## Fr₂TlAlF₆ in Fm3̄m, no. 225, (110) surface plane, d_slab = 12.9 Å
HISS results
calculated smallest direct gap: 6.288 eV

## Ni₃CuAl₆ in P3m1, no. 156, substitutional zinc impurity at the copper site (Zn_Cu), 1/4 substitution
HSE12s results
DOS near EF (about ±0.4 eV): 0.172 states/eV per atom

## V₂Cr₃ in I4/mmm, no. 139
DFT-r2SCAN results
unit cell dimension a: 2.878 Å
cell length c: 14.45 Å

## SrCaPb in Pnma, no. 62, substitutional indium impurity at the lead site (In_Pb), 1/8 substitution
DFT (LDA) results
remark: doubtful
total magnetization of the cell: 0.001 μ_B
largest local spin magnetic moment μ_spin: 0.000 μ_B